Calculated properties

Crystal, Space group, Case, Functional, Result
TaHf2C2, "R-3m, no. 166", -, r2SCAN+rVV10, density of electronic states g(E) within roughly 0.2 eV on either side of the Fermi level 0.659 states/eV per atom
V4Pd, "Fmmm, no. 69", at p = 12 GPa, r2SCAN+SOC, density of electronic states g(E) within roughly 0.2 eV on either side of the Fermi level 1.108 states/eV per atom
Pd4CuIn, "F-43m, no. 216", -, LDA (VWN), density of electronic states g(E) within roughly 0.2 eV on either side of the Fermi level 0.619 states/eV per atom
CoPt3Ni3, "Imm2, no. 44", -, HSE, density of electronic states g(E) within roughly 0.2 eV on either side of the Fermi level 0.369 states/eV per atom; spin polarisation near the Fermi level -40.40 %; maximum spin magnetic moment on a single atom 2.286 Bohr magnetons
Zr2Ir3CuSi4, "P-4m2, no. 115", +1% isotropic strain within the (001) plane, r²SCAN, density of electronic states g(E) within roughly 0.2 eV on either side of the Fermi level 0.397 states/eV per atom; energy relative to the unstrained structure 0.917 meV/atom; direction-averaged in-plane stress σip (positive for tension) 1.020 GPa
Cr2Pd3Ir3, Fmmm, -, r²SCAN, density of electronic states g(E) within roughly 0.2 eV on either side of the Fermi level 1.129 states/eV per atom; spin polarisation near the Fermi level 33.95 %; maximum spin magnetic moment on a single atom 2.954 Bohr magnetons
Cu2RhAl3, "P4/mmm, no. 123", -, HSE, density of electronic states g(E) within roughly 0.2 eV on either side of the Fermi level 0.262 states/eV per atom
NiCuAl2, "Cmme, no. 67", lattice parameters set to IrCuAl2 values, HSE, density of electronic states g(E) within roughly 0.2 eV on either side of the Fermi level 0.285 states/eV per atom